Relaxed structures from a DFT study of CH2NH adsorbed on Al-terminated D023-ZrAl3(110)

They can include metastable forms and reference structures, such as a clean host or a free molecule. Learned potentials proposed many of the starting structures, and made any amorphous part.

A slab (Al66CH3NZr18), relaxed in rev-vdW-DF2 with the first 48 atoms held:
89
Lattice="12.1265 0 0 -0.2084 12.1247 0 0 0 25" pbc="T T F"
Al 6.063 0 6
Al 0.993 1.01 6
Al 8.05 2.021 6
Al 2.979 3.031 6
Al 10.036 4.042 6
Al 4.966 5.052 6
Al -0.104 6.062 6
Al 6.952 7.073 6
Al 1.882 8.083 6
Al 8.938 9.094 6
Al 3.869 10.104 6
Al 10.925 11.114 6
Al 3.529 0.505 7.417
Zr 10.662 1.439 7.417
Zr 5.437 2.602 7.417
Al 0.444 3.537 7.417
Al 7.502 4.546 7.417
Zr 2.508 5.481 7.417
Zr 9.41 6.644 7.417
Al 4.416 7.579 7.417
Al 11.474 8.588 7.417
Zr 6.481 9.523 7.417
Zr 1.256 10.685 7.417
Al 8.389 11.62 7.417
Al 6.063 0 8.834
Al 0.993 1.01 8.834
Al 8.05 2.021 8.834
Al 2.979 3.031 8.834
Al 10.036 4.042 8.834
Al 4.966 5.052 8.834
Al -0.104 6.062 8.834
Al 6.952 7.073 8.834
Al 1.882 8.083 8.834
Al 8.938 9.094 8.834
Al 3.869 10.104 8.834
Al 10.925 11.114 8.834
Zr 3.451 0.581 10.25
Al 10.584 1.516 10.25
Al 5.515 2.525 10.25
Zr 0.522 3.46 10.25
Zr 7.423 4.623 10.25
Al 2.43 5.558 10.25
Al 9.488 6.567 10.25
Zr 4.495 7.502 10.25
Zr 11.396 8.665 10.25
Al 6.403 9.599 10.25
Al 1.334 10.608 10.25
Zr 8.467 11.543 10.25
Al 8.066 2.027 11.63
Al -0.102 6.054 11.574
Al 1.881 8.087 11.58
Al 3.865 10.102 11.578
Al 5.859 12.119 11.578
Al 0.989 1.038 11.727
Al 2.958 3.017 11.72
Al 10.027 4.026 11.706
Al 4.987 5.06 11.714
Al 6.939 7.049 11.709
Al 8.95 9.122 11.713
Al 10.908 11.121 11.721
Zr 5.435 2.584 13.049
Zr 2.524 5.497 13.041
Zr 9.43 6.681 13.022
Zr 6.46 9.491 13.033
Zr 1.262 10.693 13.04
Zr 10.602 1.452 13.159
Al 7.528 4.545 13.34
Al 8.411 11.506 13.32
Al 3.445 0.577 13.414
Al 0.478 3.525 13.402
Al 4.499 7.493 13.442
Al 11.419 8.676 13.361
Al -0.039 6.177 14.216
Al 1.902 8.107 14.228
Al 3.858 10.094 14.225
Al 5.802 12.054 14.222
Al 7.871 1.876 14.309
Al 1.001 1.05 14.536
Al 2.963 3.038 14.531
Al 10.161 4.36 14.461
Al 5.026 5.037 14.536
Al 6.98 7.011 14.533
Al 8.945 9.105 14.537
Al 10.903 11.051 14.524
N 9.466 1.908 15.302
H 9.569 1.072 15.891
C 9.885 3.145 16.015
H 10.858 2.98 16.514
H 9.154 3.459 16.782

A slab (Al66CH3NZr18), relaxed in rev-vdW-DF2 with the first 48 atoms held:
89
Lattice="12.1265 0 0 -0.2084 12.1247 0 0 0 25" pbc="T T F"
Al 6.063 0 6
Al 0.993 1.01 6
Al 8.05 2.021 6
Al 2.979 3.031 6
Al 10.036 4.042 6
Al 4.966 5.052 6
Al -0.104 6.062 6
Al 6.952 7.073 6
Al 1.882 8.083 6
Al 8.938 9.094 6
Al 3.869 10.104 6
Al 10.925 11.114 6
Al 3.529 0.505 7.417
Zr 10.662 1.439 7.417
Zr 5.437 2.602 7.417
Al 0.444 3.537 7.417
Al 7.502 4.546 7.417
Zr 2.508 5.481 7.417
Zr 9.41 6.644 7.417
Al 4.416 7.579 7.417
Al 11.474 8.588 7.417
Zr 6.481 9.523 7.417
Zr 1.256 10.685 7.417
Al 8.389 11.62 7.417
Al 6.063 0 8.834
Al 0.993 1.01 8.834
Al 8.05 2.021 8.834
Al 2.979 3.031 8.834
Al 10.036 4.042 8.834
Al 4.966 5.052 8.834
Al -0.104 6.062 8.834
Al 6.952 7.073 8.834
Al 1.882 8.083 8.834
Al 8.938 9.094 8.834
Al 3.869 10.104 8.834
Al 10.925 11.114 8.834
Zr 3.451 0.581 10.25
Al 10.584 1.516 10.25
Al 5.515 2.525 10.25
Zr 0.522 3.46 10.25
Zr 7.423 4.623 10.25
Al 2.43 5.558 10.25
Al 9.488 6.567 10.25
Zr 4.495 7.502 10.25
Zr 11.396 8.665 10.25
Al 6.403 9.599 10.25
Al 1.334 10.608 10.25
Zr 8.467 11.543 10.25
Al 6.061 -0.001 11.588
Al 8.046 2.02 11.585
Al 10.044 4.037 11.583
Al -0.091 6.054 11.585
Al 1.883 8.065 11.577
Al 3.875 10.085 11.582
Al 0.993 1.006 11.702
Al 6.955 7.074 11.706
Al 8.961 9.107 11.715
Al 10.907 11.095 11.714
Al 2.95 3.032 11.772
Al 4.97 5.076 11.755
Zr 10.642 1.438 13.04
Zr 5.445 2.59 13.043
Zr 9.438 6.629 13.042
Zr 6.497 9.551 13.034
Zr 1.265 10.644 13.022
Zr 2.546 5.489 13.183
Al 4.521 7.562 13.312
Al 3.484 0.506 13.366
Al 0.538 3.43 13.409
Al 7.507 4.571 13.356
Al 11.417 8.637 13.412
Al 8.462 11.554 13.411
Al 6.072 0.005 14.24
Al 8.042 2.009 14.242
Al 10.064 4.029 14.242
Al -0.098 6.042 14.242
Al 1.896 8.116 14.221
Al 3.883 10.098 14.241
Al 0.975 0.946 14.491
Al 6.959 7.072 14.505
Al 8.954 9.098 14.539
Al 10.921 11.092 14.533
Al 5.117 5.047 14.595
Al 2.988 2.775 14.695
N 3.445 5.256 15.456
H 3.31 6.139 15.963
C 2.923 4.085 16.214
H 1.879 4.268 16.526
H 3.526 3.861 17.112

A slab (Al66CH3NZr18), relaxed in rev-vdW-DF2 with the first 48 atoms held:
89
Lattice="12.1265 0 0 -0.2084 12.1247 0 0 0 25" pbc="T T F"
Al 6.063 0 6
Al 0.993 1.01 6
Al 8.05 2.021 6
Al 2.979 3.031 6
Al 10.036 4.042 6
Al 4.966 5.052 6
Al -0.104 6.062 6
Al 6.952 7.073 6
Al 1.882 8.083 6
Al 8.938 9.094 6
Al 3.869 10.104 6
Al 10.925 11.114 6
Al 3.529 0.505 7.417
Zr 10.662 1.439 7.417
Zr 5.437 2.602 7.417
Al 0.444 3.537 7.417
Al 7.502 4.546 7.417
Zr 2.508 5.481 7.417
Zr 9.41 6.644 7.417
Al 4.416 7.579 7.417
Al 11.474 8.588 7.417
Zr 6.481 9.523 7.417
Zr 1.256 10.685 7.417
Al 8.389 11.62 7.417
Al 6.063 0 8.834
Al 0.993 1.01 8.834
Al 8.05 2.021 8.834
Al 2.979 3.031 8.834
Al 10.036 4.042 8.834
Al 4.966 5.052 8.834
Al -0.104 6.062 8.834
Al 6.952 7.073 8.834
Al 1.882 8.083 8.834
Al 8.938 9.094 8.834
Al 3.869 10.104 8.834
Al 10.925 11.114 8.834
Zr 3.451 0.581 10.25
Al 10.584 1.516 10.25
Al 5.515 2.525 10.25
Zr 0.522 3.46 10.25
Zr 7.423 4.623 10.25
Al 2.43 5.558 10.25
Al 9.488 6.567 10.25
Zr 4.495 7.502 10.25
Zr 11.396 8.665 10.25
Al 6.403 9.599 10.25
Al 1.334 10.608 10.25
Zr 8.467 11.543 10.25
Al 6.079 0.011 11.563
Al 8.048 2.028 11.578
Al 10.037 4.043 11.58
Al -0.105 6.063 11.583
Al 1.874 8.091 11.587
Al 3.852 10.099 11.578
Al 4.972 5.071 11.718
Al 6.941 7.067 11.713
Al 8.943 9.107 11.714
Al 10.918 11.106 11.719
Al 1.03 1.038 11.795
Al 2.979 2.984 11.782
Zr 10.62 1.446 13.026
Zr 5.489 2.614 13.022
Zr 9.423 6.633 13.038
Zr 6.451 9.541 13.031
Zr 2.489 5.498 13.05
Zr 1.252 10.689 13.078
Al 0.519 3.441 13.394
Al 7.469 4.611 13.382
Al 4.475 7.531 13.396
Al 11.409 8.636 13.386
Al 8.415 11.556 13.372
Al 3.386 0.667 13.944
Al 6.041 0.024 14.207
Al 8.053 2.021 14.223
Al 10.046 4.034 14.233
Al 12.014 6.057 14.236
Al 1.879 8.089 14.231
Al 3.848 10.126 14.232
Al 5.056 5.11 14.527
Al 6.95 7.082 14.52
Al 8.918 9.093 14.516
Al 10.818 11.032 14.514
Al 3.113 3.316 14.651
Al 0.61 0.885 14.789
N 3.004 1.724 15.691
H 3.833 1.628 16.295
C 1.725 1.373 16.376
H 1.87 0.483 17.012
H 1.357 2.196 17.012

A slab (Al66CH3NZr18), relaxed in rev-vdW-DF2 with the first 48 atoms held:
89
Lattice="12.1265 0 0 -0.2084 12.1247 0 0 0 25" pbc="T T F"
Al 6.063 0 6
Al 0.993 1.01 6
Al 8.05 2.021 6
Al 2.979 3.031 6
Al 10.036 4.042 6
Al 4.966 5.052 6
Al -0.104 6.062 6
Al 6.952 7.073 6
Al 1.882 8.083 6
Al 8.938 9.094 6
Al 3.869 10.104 6
Al 10.925 11.114 6
Al 3.529 0.505 7.417
Zr 10.662 1.439 7.417
Zr 5.437 2.602 7.417
Al 0.444 3.537 7.417
Al 7.502 4.546 7.417
Zr 2.508 5.481 7.417
Zr 9.41 6.644 7.417
Al 4.416 7.579 7.417
Al 11.474 8.588 7.417
Zr 6.481 9.523 7.417
Zr 1.256 10.685 7.417
Al 8.389 11.62 7.417
Al 6.063 0 8.834
Al 0.993 1.01 8.834
Al 8.05 2.021 8.834
Al 2.979 3.031 8.834
Al 10.036 4.042 8.834
Al 4.966 5.052 8.834
Al -0.104 6.062 8.834
Al 6.952 7.073 8.834
Al 1.882 8.083 8.834
Al 8.938 9.094 8.834
Al 3.869 10.104 8.834
Al 10.925 11.114 8.834
Zr 3.451 0.581 10.25
Al 10.584 1.516 10.25
Al 5.515 2.525 10.25
Zr 0.522 3.46 10.25
Zr 7.423 4.623 10.25
Al 2.43 5.558 10.25
Al 9.488 6.567 10.25
Zr 4.495 7.502 10.25
Zr 11.396 8.665 10.25
Al 6.403 9.599 10.25
Al 1.334 10.608 10.25
Zr 8.467 11.543 10.25
Al 6.066 0.002 11.59
Al 8.048 2.018 11.59
Al 10.043 4.051 11.597
Al -0.076 6.077 11.636
Al 1.868 8.055 11.636
Al 3.859 10.097 11.597
Al 1.003 1.03 11.722
Al 2.97 3.021 11.707
Al 4.976 5.061 11.707
Al 6.933 7.062 11.722
Al 8.948 9.11 11.715
Al 10.908 11.105 11.715
Zr 10.643 1.437 13.049
Zr 9.409 6.644 13.044
Zr 6.483 9.542 13.049
Zr 1.255 10.686 13.044
Zr 5.423 2.615 13.088
Zr 2.535 5.455 13.081
Al 11.403 8.657 13.295
Al 3.472 0.533 13.373
Al 0.482 3.482 13.372
Al 7.472 4.603 13.374
Al 4.472 7.542 13.371
Al 8.456 11.554 13.429
Al 6.068 0.005 14.247
Al 8.044 2.016 14.247
Al 10.019 4.03 14.261
Al 11.93 6.041 14.307
Al 1.901 8.176 14.307
Al 3.879 10.121 14.261
Al 0.989 1.026 14.542
Al 2.95 2.94 14.514
Al 5.056 5.083 14.514
Al 6.937 7.077 14.542
Al 8.969 9.098 14.549
Al 10.921 11.084 14.549
N 1.158 6.808 15.515
C 2.235 5.748 15.581
H 1.857 4.88 16.152
H 3.097 6.141 16.153
H 0.835 7.125 16.445

A slab (Al66CH3NZr18), relaxed in rev-vdW-DF2 with the first 48 atoms held:
89
Lattice="12.1265 0 0 -0.2084 12.1247 0 0 0 25" pbc="T T F"
Al 6.063 0 6
Al 0.993 1.01 6
Al 8.05 2.021 6
Al 2.979 3.031 6
Al 10.036 4.042 6
Al 4.966 5.052 6
Al -0.104 6.062 6
Al 6.952 7.073 6
Al 1.882 8.083 6
Al 8.938 9.094 6
Al 3.869 10.104 6
Al 10.925 11.114 6
Al 3.529 0.505 7.417
Zr 10.662 1.439 7.417
Zr 5.437 2.602 7.417
Al 0.444 3.537 7.417
Al 7.502 4.546 7.417
Zr 2.508 5.481 7.417
Zr 9.41 6.644 7.417
Al 4.416 7.579 7.417
Al 11.474 8.588 7.417
Zr 6.481 9.523 7.417
Zr 1.256 10.685 7.417
Al 8.389 11.62 7.417
Al 6.063 0 8.834
Al 0.993 1.01 8.834
Al 8.05 2.021 8.834
Al 2.979 3.031 8.834
Al 10.036 4.042 8.834
Al 4.966 5.052 8.834
Al -0.104 6.062 8.834
Al 6.952 7.073 8.834
Al 1.882 8.083 8.834
Al 8.938 9.094 8.834
Al 3.869 10.104 8.834
Al 10.925 11.114 8.834
Zr 3.451 0.581 10.25
Al 10.584 1.516 10.25
Al 5.515 2.525 10.25
Zr 0.522 3.46 10.25
Zr 7.423 4.623 10.25
Al 2.43 5.558 10.25
Al 9.488 6.567 10.25
Zr 4.495 7.502 10.25
Zr 11.396 8.665 10.25
Al 6.403 9.599 10.25
Al 1.334 10.608 10.25
Zr 8.467 11.543 10.25
Al 8.057 2.023 11.584
Al 10.035 4.041 11.587
Al 12.016 6.069 11.585
Al 1.884 8.091 11.584
Al 3.868 10.103 11.587
Al 5.862 12.119 11.585
Al 1.007 1.025 11.717
Al 2.971 3.022 11.718
Al 4.975 5.061 11.715
Al 6.938 7.058 11.72
Al 8.953 9.108 11.743
Al 10.914 11.103 11.725
Zr 5.462 2.583 13.046
Zr 2.489 5.506 13.046
Zr 9.405 6.625 13.042
Zr 6.461 9.518 13.042
Zr 10.671 1.449 13.051
Zr 1.265 10.694 13.051
Al 3.488 0.569 13.402
Al 0.509 3.498 13.402
Al 7.439 4.593 13.41
Al 4.464 7.516 13.409
Al 11.363 8.679 13.371
Al 8.482 11.511 13.371
Al 8.069 2 14.239
Al 10.034 4.038 14.229
Al 12.004 6.077 14.242
Al 1.862 8.102 14.239
Al 3.865 10.102 14.229
Al 5.87 12.106 14.241
Al 1.055 1.073 14.515
Al 2.984 3.036 14.522
Al 4.967 5.053 14.52
Al 6.916 7.037 14.522
Al 8.836 8.99 14.724
Al 11.024 11.215 14.735
N 10.5 10.685 16.378
C 9.474 9.656 16.521
H 9.844 8.777 17.09
H 8.583 10.032 17.067
H 10.864 11.051 17.26
